DFT results

At the mBEEF level, Au6 Bi1 In3 Sb2 [P1] (remark: doubtful: it includes the strain energy of another functional's geometry) shows a mixing energy relative to InAu2Sb and InAu2Bi in the Pm structure of -0.726 meV atom⁻¹.
According to GGA-PBEsol, Au6 Bi2 In3 Sb1 [P1] (remark: doubtful: the cell and its end members may not have kept one structure) has a mixing energy relative to InAu2Sb and InAu2Bi in the Pm structure of 3.183 meV atom⁻¹.